Calculated properties

gaseous APTES, name: (3-aminopropyl)triethoxysilane | ωB97X-D3(BJ) | bond length between C and Si: 1.853 Å | bond length between Si and O: 1.637 Å | bond length between C and O: 1.426 Å
the gas-phase dissociation SiH(NMe2)⁻ → SiH + NMe2⁻ | ωB97M-V//ωB97X-D3(BJ) (remark: not checked against measurements; more diffuse functions might bind the anion more; the ion is at best metastable) | dissociation energy (T = 0 K): 3.62 eV
product-side complex on the gas-phase ligand-exchange pathway from MoCl4 + AlH3 to MoHCl3 + AlH2Cl, 2S+1 = 3 | PW6B95-D3(BJ)//ωB97X-D3(BJ) (remark: not checked against measurements) | enthalpy relative to the separated reactants at 298 K: -165.2 kJ mol⁻¹
amorphous form of InGaZnO4, O atom (bonded to 1 In, 1 Ga and 1 Zn; 1.62 Å from the defect) at interstitial H (charge -1; as a hydroxyl; nearest metals In at 2.6 Å, Zn at 2.6 Å, Ga at 2.7 Å, In at 2.7 Å and In at 2.7 Å) | DFT (r2SCAN) (remark: not checked against measurements; a learned potential made the glass; metals trap two of the electrons, and in HSE06 such forms are almost never as stable as charge +1; without the cell's charged background, about 0.2 eV higher per unit of positive charge; with the core hole its sign may differ) | initial-state ΔBE(O 1s) vs. the O mean in the defect-free film: -0.31 eV | initial-state ΔBE(O 1s) vs. the same atom without the defect: -0.01 eV
silicon [Fd-3m, #227], K_i at the 90° Shockley partial, Burgers vector 1/6⟨112⟩, line along ⟨110⟩, glide plane (111), core structure: glide set, with the double-period reconstruction, one defect per 15.4 Å of line | dielectric-dependent r²SCAN hybrid on r²SCAN geometries (remark: the same calculation in r2SCAN missed its lab check) | binding energy to the dislocation in charge state +1 (positive = attractive): 2.88 eV
OH-containing amorphous SiO2 (OH/Si molar ratio 1/6, cell composition Si36O75H6), reaction Si-OH + HCl → Si-Cl + H2O of one molecule with one Si-OH bond, at a representative 1.62 Å Si–O bond, with the attacked Si coordinated by 4 O, and the leaving O by 1 H and 1 Si at 122° to that bond | PBE0-D3(BJ) on r²SCAN+rVV10 geometries (remark: the glass is a bond-switching model) | calculated zone-centre energy gap of the cell prior to the molecule's arrival: 8.18 eV | calculated Γ-point band gap of the supercell in the pre-reaction complex: 7.87 eV | calculated product-state energy gap of the cell at the Gamma point: 8.09 eV
gas-phase dissociation WF6(SMe2)⁺ (in loosely held pieces) → WF6⁺ + Me2S | ωB97M-V//ωB97X-D3(BJ) (remark: not checked against measurements) | dissociation energy (T = 0 K): 5.46 eV
CH3C(O)O* dissociation to CH2C(O)O* + H* at the (10-15) surface of ruthenium | RPBE//rev-vdW-DF2 (remark: not checked against measurements) | reaction energy at infinite separation of the adsorbed species: 0.61 eV
HCHO on α-quartz SiO2(0001) with 9.7 geminal silanols per nm², molecular adsorption, coverage 0.70 nm⁻² | rev-vdW-DF2//r²SCAN+rVV10 (remark: the same calculation in r2SCAN+rVV10 missed its lab check; at best metastable, as a reacted form is lower in r2SCAN+rVV10) | E_slab+ads − E_slab − E_ads,free: -0.32 eV
Si dangling bond back-bonded to three O atoms near the Si(001)/SiO2 interface, model 4, 3.3 Å deep in a-SiO2, measured from interface 1 | hybrid DFT (HSE06) (remark: one site in one model; one charge is only metastable; this method missed its lab check) | thermodynamic charge-state transition energy (0/-1) from the top of the silicon valence band: 2.10 eV
gaseous TaH2, name: tantalum dihydride | PBE0-D3(BJ)//ωB97X-D3(BJ) (remark: not checked against measurements; a ground state's spin is unsure; not a one-electron transition, so may not be a spectrum's first strong band) | vertical first electron affinity: 0.74 eV | anion VDE: 0.83 eV
bromine replacing one silicon atom 4.5 Å beneath the tetragonal MoSi2(110) surface terminated by molybdenum and silicon | RPBE on rescaled rev-vdW-DF2 geometries (remark: the same calculation in rev-vdW-DF2 missed its lab check on pure metals) | substitution energy ΔE_sub (Br source: HBr gas minus 0.5 H2, Si sink: solid Si): 4.67 eV
layered hexagonal (held flat) GaN with Ca on 8.33% of the cation sites and Ge on 8.33% of the cation sites, stress-free, one quasi-random Ga40Ca4Ge4N48 cell | DFT (LDA) (remark: not checked against measurements) | ΔE vs. wurtzite (B4): 406.5 meV per formula unit
antiparallel-stacked PtS2 bilayer (interlayer sliding, AbC AcB → AbC BaC), vertical pressure Pz = 2 GPa, site labels in bottom-up order, uppercase anions | DFT (LDA) (remark: not checked against measurements) | monolayer 2D elastic constant C11: 89.9 N/m | monolayer 2D elastic constant C12: 24.9 N/m
Cl on S's site in free-standing monolayer WS2 (2H) under 2% biaxial compression | hybrid DFT (HSE06) (remark: a lower bound, as the guest's own compounds aren't counted; not checked against measurements) | defect formation energy in the neutral charge state, W-rich limit, Cl2 gas as the Cl reservoir: 0.50 eV | defect formation energy in the neutral charge state, S-rich limit, Cl2 gas as the Cl reservoir: 1.85 eV
polar orthorhombic (Pca21) ZrO2 with Sc on 6.25% of the cation sites, compensating vacancies on 1.56% of the O sites and uncompensated vacancies on 3.12% of the O sites, stress-free, one quasi-random Zr30Sc2O61 cell, single domain, axis 1 the long one and 3 along the polarization as counted from fluorite | DFT (r2SCAN) (remark: not checked against measurements) | piezoelectric coefficient e33: -1.67 C/m² | piezoelectric coefficient e31: -1.50 C/m² | piezoelectric coefficient e32: -1.64 C/m² | piezoelectric coefficient e15: -0.21 C/m² | piezoelectric coefficient e24: 0.69 C/m²
gas-phase reaction Bi(NHtBu)3 → Bi(NHtBu)2 + NHtBu | PBE0-D3(BJ) | r(Bi-N), leaving ligand, reactant geometry: 2.138 Å | summed Wiberg-Mayer bond order to the departing ligand: 0.84 | relaxed force constant (1/compliance constant) of the scissile bond: 209 N/m | sum of Bader atomic charges over the leaving ligand in the reactant: -0.47 e | electronic bond dissociation energy without fragment relaxation: 243 kJ mol⁻¹
hydroxylated α-Al2O3(0001) (15.3 bridging OH/nm²), band of the bend of OH bonded to two Al (the highest in wavenumber of 3 such; 6 modes per cell) at the reacting site before the step O-H* + Hf(MeCp)2Me(OMe) → O-Hf(MeCp)2(OMe)* + CH4, cell area 1.4 nm² | r²SCAN+rVV10 (remark: not checked against measurements) | infrared intensity I⊥ (per cell, field perpendicular to the surface plane): 60 km/mol
isolated neutral Na–Bi atom pair, lowest-lying state found, measured from the free-atom dissociation limit | scalar-relativistic ωB97M-V (remark: not checked against measurements) | energy relative to the separated atoms at R = 0.6 Å: 785.0 eV | energy relative to the separated atoms at R = 0.7 Å: 471.3 eV | energy relative to the separated atoms at R = 0.8 Å: 297.9 eV
CH2CHCH2* ⟶ CH2CCH2* + H* at the Si-terminated (011) facet of RhSi (MnP structure type, lattice constants b < a < c) | rev-vdW-DF2 | stretched C-H bond length in the TS geometry (bond breaking): 1.72 Å | absolute value of the transition-state imaginary frequency, frozen slab: 986 1/cm | transition-state net Bader charge of the adsorbate: -0.92 e | E_ZPE(TS) − E_ZPE(IS): -0.19 eV
pristine C54-TiSi2(001), MoO2Cl2 adsorbed on a full inhibitor layer of 3-hexyne (bound by hexyne → C6H9* + H*; 2.6 per nm²), less one molecule per cell,, lateral cell area 1.57 nm², under 10 Pa of gas | transition-state theory on r²SCAN+rVV10 (remark: not checked against measurements; the slab has a lower form; with estimated vibrations) | lg θeq for molecular adsorption at 400 °C, with no reactions considered: 0.0
HCOOH* → HCO* + OH* on Mo(110) precovered with 8.9 Cl atoms/nm², surface cell area 1.12 nm² | RPBE//rev-vdW-DF2 (remark: not checked against measurements; the layer rearranges into a higher form than its reference, and a lower one may exist) | reaction energy at infinite separation of the adsorbed species: 0.75 eV
CCHCHCHCC/Ir(211) | RPBE//rev-vdW-DF2 (remark: the same calculation in rev-vdW-DF2 missed its lab check) | formation energy relative to CH4(g) and H2(g): 7.91 eV
single Rh adatom at an Bi-substituted A-type step of Rh(111), with every second edge atom replaced by Bi | transition-state theory on RPBE with PBEsol's prefactor (remark: the same calculation in r2SCAN+rVV10 missed its lab check on barriers; the adatom is metastable, as it's lower once it enters or rearranges the surface; the added element's arrangement is assumed) | per-path rate constant for interlayer hopping down the step at 25 °C: 7.7e-06 s⁻¹ | per-path rate constant for interlayer hopping down the step at 100 °C: 0.024 s⁻¹ | per-path rate constant for interlayer hopping down the step at 250 °C: 230 s⁻¹ | per-path rate constant for interlayer hopping down the step at 400 °C: 37000 s⁻¹